First-principles data

With MACE-MPA-0 (machine-learned potential), we obtain for As2Ir2SeTe [P2_1] a shear modulus (Hill average) of 83.67 GPa, a Young's modulus (Hill average) of 210.7 GPa, a highest zone-centre vibration of the computed cell of 247.9 cm⁻¹, an energy of mixing from IrAsTe and IrAsSe in the P213 structure of 17.84 meV/atom, a Poisson's ratio (Hill average) of 0.259 and a longitudinal speed of sound in a polycrystal of 4.915 km/s.